Crystal & System & Method & Remark & Result \\
\hline
an α-In2Se3-type monolayer of GaInSe2Te (Se-Ga-Te-In-Se from the bottom) & the polar form is the one with its fourfold metal below, uniform polarization reversal at fixed lattice & LDA & not checked against measurements; rough, as the gap is nearly or fully closed; the gap closes away from the polar form, so it's sensitive to the k-mesh & ferroelectric switching barrier from the polar form 218.43 meV per 5-atom cell; barrier for switching back from the reversed form 5.13 meV per 5-atom cell \\
monolayer Al₂SeTe₂ in the α-In₂Se₃ structure with atomic sequence Te–Al–Se–Al–Te from bottom to top & uniform switching path, fixed lattice constants & r2SCAN & not checked against measurements & Eb for polarization switching 86.97 meV per 5-atom cell \\